DFT results

| compound | space group | case | functional | remark | result | experiment |
|---|---|---|---|---|---|---|
| wakefieldite (O$_{4}$VY) | - | - | DFT-r2SCAN | - | net moment 0.00 μB/atom | - |
| LiNiO$_{6}$Si$_{2}$ | P2$_{1}$/c, No. 14 | - | r2SCAN+U | - | energy of formation -2.43 eV/atom | - |
| Mg2In2O5 | Pbam | - | the study of doping limits (r2SCAN, against HSE06's band edges) | - | p-type doping limit above the valence-band top 1.60 eV; n-type doping limit below the conduction-band bottom 0.20 eV | - |
| Cu$_{4}$Te$_{4}$Zr | I$\bar{4}$2m, No. 121 | - | DFT-HSE06 | - | calculated least direct gap 2.18 eV | - |
| Ni$_{13}$V$_{3}$Zn$_{2}$ | Cmmm, No. 65 | - | DFT-r2SCAN | - | density 8.79 g/cm³; energy above competing phases 40 meV/atom; cohesive energy 4.48 eV/atom; states at Fermi level 0.69 per eV per atom | - |
| Be$_{2}$MgO$_{8}$P$_{2}$ | P2$_{1}$/c, No. 14 | - | DFT-r2SCAN | - | energy of formation -2.76 eV/atom | - |
| AsSe$_{2}$ | C2, No. 5 | - | r2SCAN+rVV10 | - | energy of formation -0.10 eV/atom | - |
| C14 Laves phase Tc$_{2}$Zr | - | - | DFT-r2SCAN | - | bulk modulus 228 GPa | - |
| O$_{8}$SiZr$_{3}$ | I$\bar{4}$2m, No. 121 | - | DFT-r2SCAN | - | shear modulus 40 GPa; Young's modulus 114 GPa | - |
| K$_{4}$Se$_{4}$Sn | Pnma, No. 62 | - | DFT-r2SCAN | - | density 3.10 g/cm³; energy above competing phases -35 meV/atom; cohesive energy 3.08 eV/atom | K4Se4Sn (orthorhombic): density 3.13 g/cm³ (single crystal, calculated from X-ray cell) |
| Ni$_{2}$P$_{3}$Si$_{3}$ | R$\bar{3}$, No. 148 | - | DFT-r2SCAN | - | volume 15.2 Å³/atom | - |
| Au$_{11}$Bi$_{6}$ReSb$_{12}$Te$_{6}$ | P$\bar{3}$, No. 147 | - | DFT-r2SCAN | - | shear modulus 21 GPa; Young's modulus 58 GPa | - |
| Cd$_{2}$Ni$_{6}$Sn$_{2}$Tl | P$\bar{3}$m1, No. 164 | - | DFT-r2SCAN | - | net moment 0.00 μB/atom | - |
| Ti5N6 | P3 | - | DFT-r2SCAN | - | bulk modulus 237 GPa | - |
| InLa$_{5}$Ni$_{2}$Pd$_{2}$ | P2/m, No. 10 | - | DFT-r2SCAN | with most of the surface rearranged | mean surface energy of the equilibrium shape 0.85 J/m²; share of the equilibrium shape on its main form of face 33 %; flatness of the equilibrium shape 1.12; elongation of the equilibrium shape 1.04; sphericity of the equilibrium shape 0.93; formation energy of a 5 nm particle -0.373 eV per atom | - |
| AlGaSe$_{3}$ | Cmc2$_{1}$, No. 36 | - | DFT-HSE06 | - | calculated band gap 2.62 eV | - |
| TbMgAlTe4 | Pnma | (011) surface | r2SCAN+rVV10 | - | surface energy 0.59 J/m2 | - |
| La$_{5}$SiTe$_{4}$ | I4/m, No. 87 | - | r2SCAN+rVV10 | - | shear modulus 31 GPa; Young's modulus 79 GPa | - |
| ordered Ba$_{0.25}$Ca$_{0.75}$Mg$_{2}$N$_{2}$ (02$\bar{2}$1) | P$\bar{3}$m1, No. 164 | - | DFT-r2SCAN | - | ionization energy 3.01 eV | - |
| AgAlBe$_{2}$O$_{4}$ (11$\bar{2}$0) | P$\bar{3}$m1, No. 164 | - | r2SCAN+rVV10 | - | surface energy 1.61 J/m2 | - |
| HgK$_{2}$O$_{2}$ (110) | I4/mmm, No. 139 | - | r2SCAN+D4 | - | surface energy 0.28 J/m2 | - |
| ordered Sn$_{0.5}$Ge$_{0.5}$ | F$\bar{4}$3m, No. 216 | - | DFT-r2SCAN | - | energy of formation 0.03 eV/atom | - |
| O$_{7}$Si$_{2}$Tl$_{2}$ | C2/m, No. 12 | - | DFT-r2SCAN | - | density 6.80 g/cm³; energy above competing phases 17 meV/atom; cohesive energy 5.02 eV/atom | - |
| ZrCl4 | P21/c | - | r2SCAN+rVV10 | - | energy of formation -2.14 eV/atom | ZrCl4 (P2/c): formation enthalpy -980.52 kJ/mol (polycrystal, 298.15 K, chlorination calorimetry) |
| F$_{4}$KLiMg$_{11}$O$_{10}$ | P$\bar{3}$m1, No. 164 | - | DFT-r2SCAN | - | density 3.26 g/cm³; energy above competing phases 34 meV/atom; cohesive energy 5.04 eV/atom | - |
| rhombohedral AlLaO$_{3}$ | R$\bar{3}$c, No. 167 | - | DFT-PBEsol | - | density 6.58 g/cm³; energy above competing phases -85 meV/atom | density 6.51 g/cm³ (pseudocubic perovskite, single crystal, 298 K) |
| AlFeO$_{6}$Sc$_{2}$ | R3, No. 146 | - | DFT-HSE06 | the magnetic order is undecided | net moment 0.50 μB/atom | - |
| N$_{19}$Nb$_{3}$Zr$_{16}$ | R$\bar{3}$, No. 148 | - | DFT-r2SCAN | - | volume 11.8 Å³/atom | - |
| ordered Sr$_{0.5}$Ca$_{0.5}$YF$_{5}$ | I4/mmm, No. 139 | - | r2SCAN+rVV10 | - | density 4.42 g/cm³; cohesive energy 5.93 eV/atom | - |
| LiN$_{5}$Ta$_{3}$Ti (100) | C2/m, No. 12 | - | DFT-r2SCAN | - | work function 3.71 eV | - |
| BaO$_{2}$Y$_{2}$ | I4/mmm, No. 139 | - | r2SCAN+rVV10 | - | shear modulus 19 GPa; Young's modulus 48 GPa | - |
| CsPt4Ge3 | P4/mmm | - | r2SCAN+rVV10 | - | density 10.96 g/cm³; energy above competing phases 17 meV/atom; cohesive energy 5.12 eV/atom; states at Fermi level 0.46 per eV per atom | - |